Q: What does r2SCAN meta-GGA give for Ag2MgAlS4 (space group I-4)?
A: The mean Ag Bader volume is 21.5 Å^3, the mean Mg Bader volume is 6.4 Å^3, the mean Al Bader volume is 5.2 Å^3 and the mean S Bader volume is 30.6 Å^3.

Task: estimate the r2SCAN meta-GGA result for BaPuO4(OH)·H2O (space group P-1).
Answer: first-neighbor distance r(O–H) 0.97 Å, first-neighbor distance r(Pu–O) 1.86 Å and first-neighbor distance r(Ba–O) 2.65 Å

Task: estimate the r2SCAN meta-GGA result for ordered Ba0.5Ca0.5Pt4B (space group P6/mmm).
Answer: number of 5p electrons per barium atom in filled states 6.0, Ba 5p-band center vs. EF (occupied states) -12.53 eV, number of 5d electrons per platinum atom in filled states 9.0, Pt 5d-band center vs. EF (occupied states) -3.23 eV, number of 2p electrons per boron atom in filled states 2.6 and B 2p-band center vs. EF (occupied states) -5.31 eV

Task: estimate the r2SCAN meta-GGA result for HfMn2Si2 (space group I4/mmm).
Answer: hafnium 5d density of states at the Fermi energy per eV per hafnium atom 0.42, manganese 3d density of states at the Fermi energy per eV per manganese atom 0.57 and silicon 3p density of states at the Fermi energy per eV per silicon atom 0.094